Calculated properties

Compound  System  Theory  Remark  Length of the newly formed In-F bond in the product [angstrom]
bare In0.5Ga0.5As(110)  etch step *InF2 + HF(g) → *InF2-F + H (on 1 As) (HF splitting its H-F bond; once the site has reacted with 2 HF), 1.46 nm² cell  r²SCAN+rVV10  the alloy is an ordered stand-in  2.35